| crystal | space group | case | method | result |
|---|---|---|---|---|
| Zr6Bi2As | P31m, trigonal | - | DFT (LDA) | density of states N(E) averaged over approximately EF ± 0.4 eV 0.863 states/eV per atom |
| Zr3O | R-3c, rhombohedral | - | mBEEF | density of states N(E) averaged over approximately EF ± 0.4 eV 0.537 states/eV per atom |
| Ba2Ag2NiO2Se2 | I4/mmm, tetragonal | substitutional Sb impurity at the Se site (Sb_Se), 1 in 8 | DFT (LDA) | density of states N(E) averaged over approximately EF ± 0.4 eV 0.639 states/eV per atom; spin polarization ratio near the Fermi energy -47.65 %; net spin magnetization integrated over the cell 4.815 Bohr magnetons; maximum atom-resolved spin moment 1.107 Bohr magnetons |
| Sc2V3O8 | C2/m, monoclinic | - | DFT-r2SCAN | density of states N(E) averaged over approximately EF ± 0.4 eV 0.235 states/eV per atom; spin polarization ratio near the Fermi energy 99.47 %; maximum atom-resolved spin moment 1.480 Bohr magnetons |